aq. HO2⁻ oxidation of SiF3-SiH2F (Si-Si bond, Si cluster model), 3 further explicit waters, etchant at 1 mol/L, multistep oxidation; ωB97M-V/C-PCM//B3LYP-D4 (remark: this method missed its lab check); free energy of the pre-reaction complex with respect to the isolated reactants at 25 °C: 18.0 kJ mol⁻¹; ΔG‡(TS1) relative to separated reactants (Si–O formation + 2 H transfers, 25 °C): 19.5 kJ mol⁻¹; ΔG of the first intermediate (adduct) vs. separated reactants at 25 °C: -90.7 kJ mol⁻¹; Gibbs energy of the second transition state relative to the separated reactants (Si-O forms, Si-O breaks and H transfer, 25 °C): -43.9 kJ/mol; ΔG of INT2 relative to the separated reactants (bond intact, 25 °C): -82.0 kJ mol⁻¹; G_rel(TS3) referenced to separated reactants, Si-O bond making, Si-Si and O-O bond breaking plus H transfer, 25 °C: -50.4 kJ mol⁻¹
reaction of HF2⁻ with Si(CH2CH2CF3)(OH)2-OSiH3 in water that breaks the Si-O bond (cluster model of a low-k film or silane monolayer), 3 further explicit waters, etchant at 1 mol/L, associative path; LC-ωPBE-D3(BJ)/SMD//B3LYP-D4 (remark: this method missed its lab check); free energy of the pre-reaction complex with respect to the isolated reactants at 25 °C: 24.5 kJ mol⁻¹; first transition-state free energy referenced to the reactants at infinite separation (silicon–fluorine bond formation, 25 °C): 61.4 kJ mol⁻¹; G(adduct intermediate) − G(separated reactants) at 25 °C: 54.5 kJ mol⁻¹; ΔG‡ of the second TS (Si–O scission with H transfer, 25 °C) measured from the separated reactants: 56.5 kJ mol⁻¹; ΔG(separated reactants → product complex) at 25 °C: 20.1 kJ mol⁻¹
aqueous Si-O scission with HF as the etching species (Si(OH)3-OSi(OH)3 cluster for SiO2), no further explicit waters, etchant at 1 mol/L, associative path; ωB97M-V/C-PCM//B3LYP-D4 (remark: this method missed its lab check); free energy of the pre-reaction complex with respect to the isolated reactants at 25 °C: 3.5 kJ mol⁻¹; ΔG_TS1 referenced to the separate reactants (Si–F bond making and H transfer, T = 25 °C): 100.0 kJ mol⁻¹; G(adduct intermediate) − G(separated reactants) at 25 °C: 5.4 kJ mol⁻¹; ΔG‡ of the second TS (Si–O scission with H transfer, 25 °C) measured from the separated reactants: 100.0 kJ mol⁻¹; ΔG(separated reactants → product complex) at 25 °C: -6.8 kJ mol⁻¹
aqueous Hf-O scission with HCl as the etching species (HfF3-OHf(OH)3 cluster for HfO2), 3 further explicit waters, etchant at 1 mol/L, its parts already together, a path on which the metal first binds the new group; ωB97M-V/SMD//B3LYP-D4 (remark: this method missed its lab check; includes the metal's uptake of water; the metal may hold too few waters; forms with a further bridge, which can be much lower, were left out); free energy of the pre-reaction complex with respect to the isolated reactants at 25 °C: -134.5 kJ mol⁻¹; first transition-state free energy referenced to the reactants at infinite separation (hafnium–chlorine bond formation, 25 °C): -101.8 kJ mol⁻¹; Gibbs free energy of the intermediate (bond intact, new non-water ligand on the metal) relative to the separated reactants at 25 °C: -161.9 kJ mol⁻¹; Gibbs energy at 25 °C of the second transition state, where the hafnium–oxygen bond breaks, referenced to infinitely separated reactants: -96.1 kJ mol⁻¹; ΔG(separated reactants → product complex) at 25 °C: -115.3 kJ mol⁻¹
aqueous cleavage of the Si-Ge bond of SiH-Ge at a corner of a ten-atom cage cut from silicon and capped with H, as on a (111) face, with Si elsewhere (a cluster model of SiGe) by F⁻, 3 further explicit waters, etchant at 1 mol/L, associative path; r²SCAN-D4/SMD//B3LYP-D4 (remark: this method missed its lab check); free energy of the pre-reaction complex with respect to the isolated reactants at 25 °C: 30.4 kJ mol⁻¹; first transition-state free energy referenced to the reactants at infinite separation (silicon–fluorine bond formation, 25 °C): 53.6 kJ mol⁻¹; ΔG of the first intermediate (adduct) vs. separated reactants at 25 °C: 43.3 kJ mol⁻¹; Gibbs energy of the 2nd intermediate with respect to the infinitely separated reactants at 25 °C (bond ruptured, new group attached to the centre): 69.5 kJ mol⁻¹; INT3 free energy at 25 °C referenced to infinitely separated reactants (after bond scission, with a new group on the reaction center): 83.0 kJ mol⁻¹; fourth transition-state free energy with respect to infinitely separated reactants (hydrogen transfer, 25 °C): 88.6 kJ mol⁻¹
the aqueous cleavage of the Si-Si bond of SiH3-SiH3 (a cluster model of silicon) by HF2⁻, 2 further explicit waters, etchant at 1 mol/L, associative path; LC-ωPBE-D3(BJ)/SMD//B3LYP-D4 (remark: this method missed its lab check); free energy of the pre-reaction complex with respect to the isolated reactants at 25 °C: 29.7 kJ mol⁻¹; first transition-state free energy referenced to the reactants at infinite separation (silicon–fluorine bond formation, 25 °C): 70.5 kJ mol⁻¹; ΔG of the first intermediate (adduct) vs. separated reactants at 25 °C: 66.0 kJ mol⁻¹; Gibbs energy of the 2nd intermediate with respect to the infinitely separated reactants at 25 °C (bond ruptured, new group attached to the centre): 114.2 kJ mol⁻¹; ΔG of TS3 vs. separated reactants (Si-F bond forming, 3 H transfers, 25 °C): 114.5 kJ mol⁻¹; ΔG(separated reactants → product complex) at 25 °C: -67.7 kJ mol⁻¹
the aqueous cleavage of the Ge-O bond of Ge(OH)3-OGe(OH)3 (a cluster model of GeO2) by water, 1 further explicit water, in pure water, associative path; LC-ωPBE-D3(BJ)/SMD//B3LYP-D4 (remark: this method missed its lab check); free energy of the pre-reaction complex with respect to the isolated reactants at 25 °C: 13.8 kJ mol⁻¹; G(adduct intermediate) − G(separated reactants) at 25 °C: 36.1 kJ mol⁻¹; ΔG(separated reactants → TS2) for Ge–O bond cleavage with 2 transfers of H at 25 °C: 73.5 kJ mol⁻¹; ΔG(separated reactants → product complex) at 25 °C: 19.3 kJ mol⁻¹
Ge–Ge bond-breaking reaction of N(CH3)4⁺/OH⁻ with GeH2(OH)-GeH3, a cluster model for germanium, in water, 3 further explicit waters, etchant at 1 mol/L, its parts already together, associative path; ωB97M-V/C-PCM//B3LYP-D4 (remark: this method missed its lab check); free energy of the pre-reaction complex with respect to the isolated reactants at 25 °C: 1.4 kJ mol⁻¹; ΔG_TS1 referenced to the separate reactants (Ge–O bond making and H transfer, T = 25 °C): 25.8 kJ mol⁻¹; ΔG of the first intermediate (adduct) vs. separated reactants at 25 °C: 19.1 kJ mol⁻¹; Gibbs energy change from the separated reactants to transition state 2 (Ge–Ge bond scission) at 25 °C: 41.3 kJ mol⁻¹; Gibbs energy of the 2nd intermediate with respect to the infinitely separated reactants at 25 °C (bond ruptured, new group attached to the centre): 26.6 kJ mol⁻¹; relative Gibbs energy of the third transition state (hydrogen transfer, 25 °C, separated reactants = 0): 53.2 kJ mol⁻¹
rupture of the Ge–H bond in GeH(GeH3)2-H (a cluster representing germanium) on reaction with NH2O⁻ in aqueous medium, 3 further explicit waters, etchant at 1 mol/L, associative path; ωB97M-V/C-PCM//B3LYP-D4 (remark: this method missed its lab check); free energy of the pre-reaction complex with respect to the isolated reactants at 25 °C: 38.6 kJ mol⁻¹; G(adduct intermediate) − G(separated reactants) at 25 °C: 61.1 kJ mol⁻¹; Gibbs energy ΔG of the second TS (germanium–hydrogen bond cleavage and 2 hydrogen transfers) relative to the separate reactants at 25 °C: 114.8 kJ mol⁻¹; ΔG(separated reactants → product complex) at 25 °C: 22.4 kJ mol⁻¹
aqueous-phase Hf–O bond scission in the cluster model Hf(OH)3–OY(OH)2(H2O) of doped or mixed HfO2, etchant HF2⁻, 3 further explicit waters, etchant at 1 mol/L, a path on which the metal first binds the new group; LC-ωPBE-D3(BJ)/SMD//B3LYP-D4 (remark: this method missed its lab check; includes the metal's uptake of water; the metal may hold too few waters; forms with a further bridge, which can be much lower, were left out); free energy of the pre-reaction complex with respect to the isolated reactants at 25 °C: -109.4 kJ mol⁻¹; ΔG‡(TS2) with respect to the separated reactants for Hf–F bond formation at 25 °C: -99.8 kJ mol⁻¹; Gibbs free energy of the second intermediate (bond intact, new non-water ligand on the metal) relative to the separated reactants at 25 °C: -176.6 kJ mol⁻¹; Gibbs free energy of TS3 (Hf-O bond cleavage) relative to the separated reactants at 25 °C: -103.4 kJ mol⁻¹
the aqueous oxidation of the Si-Si bond of SiF2-Si on an edge of a ten-atom cage cut from silicon and capped with H, as on a (100) face (a cluster model of silicon) by H2O2 with NH3, 3 further explicit waters, etchant at 1 mol/L, its parts already together, multistep oxidation; r²SCAN-D4/SMD//B3LYP-D4 (remark: this method missed its lab check); free energy of the pre-reaction complex with respect to the isolated reactants at 25 °C: 32.2 kJ mol⁻¹; ΔG‡(TS1) relative to separated reactants (Si–O formation + 2 H transfers, 25 °C): 20.1 kJ mol⁻¹; G(adduct intermediate) − G(separated reactants) at 25 °C: -13.9 kJ mol⁻¹; free energy of the second transition state (formation of the Si-O bond with cleavage of the Si-Si and O-O bonds) with respect to the isolated reactants at 25 °C: -24.0 kJ mol⁻¹; ΔG(separated reactants → product complex) at 25 °C: -527.4 kJ mol⁻¹
Sn-O bond-breaking reaction in wet etching of Sn silicate by aqueous H3PO4 (cluster model Sn(OH)3-OSi(OH)3), 3 further explicit waters, etchant at 1 mol/L, a path on which the metal first binds the new group; LC-ωPBE-D3(BJ)/SMD//B3LYP-D4 (remark: this method missed its lab check; includes the metal's uptake of water; the metal may hold too few waters; forms with a further bridge, which can be much lower, were left out); free energy of the pre-reaction complex with respect to the isolated reactants at 25 °C: -42.9 kJ mol⁻¹; ΔG_TS1 referenced to the separate reactants (Sn–O bond making and H transfer, T = 25 °C): -11.2 kJ mol⁻¹; ΔG(separated reactants → product complex) at 25 °C: -62.1 kJ mol⁻¹
breaking of the Si-N bond by OH⁻(aq) in SiN_x modeled as the cluster Si(NH2)2(OH)-NHSiH3, 2 further explicit waters, etchant at 1 mol/L, associative path; ωB97M-V/SMD//B3LYP-D4 (remark: this method missed its lab check); free energy of the pre-reaction complex with respect to the isolated reactants at 25 °C: -4.2 kJ mol⁻¹; ΔG_TS1 referenced to the separate reactants (Si–O bond making and H transfer, T = 25 °C): 56.7 kJ mol⁻¹; G(adduct intermediate) − G(separated reactants) at 25 °C: 16.3 kJ mol⁻¹; ΔG(separated reactants → TS2) for Si–N bond cleavage with 2 transfers of H at 25 °C: 51.8 kJ mol⁻¹; ΔG(separated reactants → product complex) at 25 °C: -30.6 kJ mol⁻¹
attack of HF2⁻ on Si(OH)3-CH2Si(OH)3 (a cluster representing SiC or SiCO) with Si–C cleavage in water, 3 further explicit waters, etchant at 1 mol/L, associative path; LC-ωPBE-D3(BJ)/SMD//B3LYP-D4 (remark: this method missed its lab check); free energy of the pre-reaction complex with respect to the isolated reactants at 25 °C: 10.9 kJ mol⁻¹; first transition-state free energy referenced to the reactants at infinite separation (silicon–fluorine bond formation, 25 °C): 61.6 kJ mol⁻¹; G(adduct intermediate) − G(separated reactants) at 25 °C: 34.6 kJ mol⁻¹; Gibbs free energy of TS2 (Si–C bond cleavage with H transfer) relative to the separated reactants at 25 °C: 157.0 kJ mol⁻¹; ΔG(separated reactants → product complex) at 25 °C: -78.7 kJ mol⁻¹
splitting of the Si–N linkage of Si(OSiH3)2(NH2)-NHSiH3 (a molecular model of silicon oxynitride) by H3PO4 acting with the H3O⁺ cation in aqueous media, 3 further explicit waters, etchant at 1 mol/L, its parts already together, associative path; ωB97M-V/SMD//B3LYP-D4 (remark: this method missed its lab check); free energy of the pre-reaction complex with respect to the isolated reactants at 25 °C: -12.7 kJ mol⁻¹; first transition-state free energy referenced to the reactants at infinite separation (silicon–oxygen bond formation, 25 °C): -2.3 kJ mol⁻¹; ΔG of the first intermediate (adduct) vs. separated reactants at 25 °C: -15.8 kJ mol⁻¹; ΔG(separated reactants → TS2) at 25 °C (H transfer): -11.6 kJ mol⁻¹; Gibbs free energy of the second intermediate (adduct) relative to the separated reactants at 25 °C: -40.7 kJ mol⁻¹; Gibbs free energy of TS3 (Si-N bond cleavage) relative to the separated reactants at 25 °C: -21.8 kJ mol⁻¹
the aqueous cleavage of the Si-C bond of Si(OSiH3)2(OH)-CH3 (a cluster model of a low-k organosilicate) by two HF, 3 further explicit waters, etchant at 1 mol/L, its parts already together, associative path; ωB97M-V/SMD//B3LYP-D4 (remark: this method missed its lab check); free energy of the pre-reaction complex with respect to the isolated reactants at 25 °C: 32.8 kJ mol⁻¹; ΔG_TS1 referenced to the separate reactants (Si–F bond making and H transfer, T = 25 °C): 74.4 kJ mol⁻¹; G(adduct intermediate) − G(separated reactants) at 25 °C: 59.7 kJ mol⁻¹; second transition-state free energy at 25 °C for silicon–carbon bond cleavage with 2 hydrogen transfers, referenced to infinitely separated reactants: 175.2 kJ mol⁻¹; ΔG(separated reactants → product complex) at 25 °C: -78.1 kJ mol⁻¹
the aqueous cleavage of the Si-N bond of Si(OH)3-N(CH3)SiH3 (a cluster model of SiCN) by HF with H3O⁺, 3 further explicit waters, etchant at 1 mol/L, its parts already together, associative path; ωB97M-V/C-PCM//B3LYP-D4 (remark: this method missed its lab check); free energy of the pre-reaction complex with respect to the isolated reactants at 25 °C: -4.3 kJ mol⁻¹; ΔG_TS1 referenced to the separate reactants (Si–F bond making and H transfer, T = 25 °C): 4.8 kJ mol⁻¹; G(adduct intermediate) − G(separated reactants) at 25 °C: -28.3 kJ mol⁻¹; Gibbs energy at 25 °C of the second transition state, where the silicon–nitrogen bond breaks, referenced to infinitely separated reactants: 3.5 kJ mol⁻¹; ΔG(separated reactants → product complex) at 25 °C: -95.2 kJ mol⁻¹
the aqueous cleavage of the Ge-H bond of Ge(GeH3)(SiH3)2-H (a cluster model of SiGe) by OH⁻, 3 further explicit waters, etchant at 1 mol/L, direct path with no adduct; ωB97M-V/C-PCM//B3LYP-D4 (remark: this method missed its lab check); free energy of the pre-reaction complex with respect to the isolated reactants at 25 °C: 44.7 kJ mol⁻¹; free energy change at 25 °C from the separate reactants to the transition state for Ge-O bond making, Ge-H bond breaking and H transfer: 142.1 kJ mol⁻¹; ΔG(separated reactants → product complex) at 25 °C: 27.3 kJ mol⁻¹
aqueous oxidation of the Ge-Ge bond of GeH3-GeH3 (a cluster model of germanium) by H2O2 with F⁻, 3 further explicit waters, etchant at 1 mol/L, its parts already together, one-step oxidation; LC-ωPBE-D3(BJ)/SMD//B3LYP-D4 (remark: this method missed its lab check); free energy of the pre-reaction complex with respect to the isolated reactants at 25 °C: 18.9 kJ mol⁻¹; free-energy barrier relative to infinitely separated reactants, 2 Ge-O bonds form, Ge-Ge breaks, O-O breaks, H transfer, 25 °C: 188.4 kJ mol⁻¹; ΔG(separated reactants → product complex) at 25 °C: -324.2 kJ mol⁻¹
the aqueous cleavage of the Si-O bond of Si(OH)2F-OH by H2F3⁻, 3 further explicit waters, etchant at 1 mol/L, associative path; ωB97M-V/C-PCM//B3LYP-D4 (remark: this method missed its lab check); free energy of the pre-reaction complex with respect to the isolated reactants at 25 °C: 6.0 kJ mol⁻¹; first transition-state free energy referenced to the reactants at infinite separation (silicon–fluorine bond formation, 25 °C): 33.1 kJ mol⁻¹; ΔG of the first intermediate (adduct) vs. separated reactants at 25 °C: 7.9 kJ mol⁻¹; ΔG‡ of TS2 (3 H transfers) measured from the separated reactants at 25 °C: 30.3 kJ mol⁻¹; Gibbs free energy of the second intermediate (adduct) relative to the separated reactants at 25 °C: 14.0 kJ mol⁻¹; Gibbs free energy of TS3 (Si-O bond cleavage) relative to the separated reactants at 25 °C: 16.9 kJ mol⁻¹
H2F3⁻-mediated Si–O bond scission in the SiO2 model cluster Si(OH)2F-OSi(OH)3 in water, 3 further explicit waters, etchant at 1 mol/L, associative path; LC-ωPBE-D3(BJ)/SMD//B3LYP-D4 (remark: this method missed its lab check); free energy of the pre-reaction complex with respect to the isolated reactants at 25 °C: 1.0 kJ mol⁻¹
cleavage of the Si–O bond in Si(OH)F2-OH by aqueous HF2⁻, 3 further explicit waters, etchant at 1 mol/L, associative path; PBE0-D3(BJ)/SMD//B3LYP-D4 (remark: this method missed its lab check); free energy of the pre-reaction complex with respect to the isolated reactants at 25 °C: -4.8 kJ mol⁻¹; ΔG of the first intermediate (adduct) vs. separated reactants at 25 °C: -3.2 kJ mol⁻¹; ΔG‡ of TS2 (2 H transfers) measured from the separated reactants at 25 °C: 17.7 kJ mol⁻¹; Gibbs free energy of the second intermediate (adduct) relative to the separated reactants at 25 °C: 11.5 kJ mol⁻¹; relative free energy ΔG of the adduct INT3 at 25 °C with the separated reactants as reference: 11.7 kJ mol⁻¹
the aqueous cleavage of the Si-O bond of SiF3-OAl(OH)3⁻ (a cluster model of a silicate of Al) by H3PO4, 3 further explicit waters, etchant at 1 mol/L, associative path; ωB97M-V/C-PCM//B3LYP-D4 (remark: this method missed its lab check; includes the metal's uptake of water; the metal may hold too few waters; forms with a further bridge, which can be much lower, were left out); free energy of the pre-reaction complex with respect to the isolated reactants at 25 °C: -21.2 kJ mol⁻¹; first transition-state free energy referenced to the reactants at infinite separation (silicon–oxygen bond formation, 25 °C): 3.7 kJ mol⁻¹; ΔG of the first intermediate (adduct) vs. separated reactants at 25 °C: -6.9 kJ mol⁻¹; Gibbs free energy of the second intermediate (adduct) relative to the separated reactants at 25 °C: 15.0 kJ mol⁻¹; Gibbs free energy of TS3 (Si-O bond formation) relative to the separated reactants at 25 °C: 8.7 kJ mol⁻¹; relative free energy ΔG of the adduct INT3 at 25 °C with the separated reactants as reference: -15.1 kJ mol⁻¹
In-N bond-breaking step in wet etching of InN (modeled by the InF2(H2O)-NHIn(OH)2(H2O) cluster) by liquid water, 3 further explicit waters, in pure water, hydrolysis; ωB97M-V/SMD//B3LYP-D4 (remark: this method missed its lab check; includes the metal's uptake of water; the metal may hold too few waters; forms with a further bridge, which can be much lower, were left out); free energy of the pre-reaction complex with respect to the isolated reactants at 25 °C: -56.1 kJ mol⁻¹; ΔG(TS) relative to separated reactants (In–N bond breaking, H transfer, 25 °C): 12.5 kJ mol⁻¹; ΔG(separated reactants → product complex) at 25 °C: -60.9 kJ mol⁻¹